{"compound": "MgHf₂N₃I", "space_group": "#123", "method": "GGA-PBEsol", "density of states within about 0.4 eV of the Fermi level [states/eV per atom]": 0.203}
{"compound": "Si₃GeC₂O₄", "space_group": "#5", "system": "two-dimensional (2D) nanosheet, 2 layers thick", "method": "MACE-MPA-0+D3(BJ) (machine-learned potential)", "cleavage energy [J/m2]": 0.46}
{"compound": "In₂Al₄N₅P", "space_group": "#156", "system": "V_{Al}⁰ (site 4 of 4), simulation box of 36 atoms", "method": "GGA-PBEsol", "density of states within about 0.4 eV of the Fermi level [states/eV per atom]": 0.066}
{"compound": "(111) Al₃Ag surface", "space_group": "#221", "system": "4.7 Å thick layer", "method": "GGA-PBEsol", "density of states within about 0.2 eV of the Fermi level [states/eV per atom]": 0.650}
{"compound": "lithium osmate", "space_group": "#167", "method": "r²SCAN", "formation energy [eV/atom]": -1.46}
{"compound": "(010) InGaAlP₃ surface", "space_group": "#8", "system": "7.9 Å thick layer", "method": "DFT-LDA", "electron affinity [eV]": 4.33}
{"compound": "titanium aluminide", "system": "slab cut parallel to the (110) plane, roughly 10 Å in thickness, corresponding to a {100} face of the cubic parent", "method": "GGA-PBE", "work function [eV]": 4.04}
{"compound": "La2Y2Sc3AlO12", "space_group": "P-4", "method": "GGA-PBEsol", "remark": "doubtful: the cell and its end members may not have kept one structure", "energy of mixing from LaYAl2O6 and LaYSc2O6 in the I-42m structure [meV/atom]": 8.905}
{"compound": "Sb2S3", "space_group": "C2/m", "method": "PBE+D3(BJ)", "mean spacing of the layers [Å]": 8.961}
{"compound": "(110) HfTi₂Fe surface", "space_group": "#123", "system": "4.2 Å thick layer", "method": "GGA-PBE", "remark": "doubtful", "work function [eV]": 3.98}
{"compound": "Nb₂SeS₃Br₄", "space_group": "#8", "method": "r2SCAN+D3(BJ)", "lattice constant a [Å]": 6.624, "lattice constant b [Å]": 11.46, "lattice constant c [Å]": 6.895, "density [g/cm³]": 4.599, "mean distance to the nearest neighbour [Å]": 2.426, "β of the conventional cell [°]": 110.1}
{"compound": "VSnS₄", "space_group": "#10", "system": "two-dimensional (2D) nanosheet, 1-layer slab", "method": "PBE+D3(BJ)", "density of states within about 0.2 eV of the Fermi level [states/eV per atom]": 0.440, "spin polarisation near the Fermi level [%]": 69.49, "largest spin moment on one atom [μB]": 0.739}